First-principles data

PBEsol predicts that Ca2CdTe3 [Immm] has a formation energy of -1.1 eV per atom.
PBEsol gives HfSiGe2O8 [P-1] (P-1-type order, 50% pairs of dissimilar atoms) a formation energy of -2.3 eV per atom.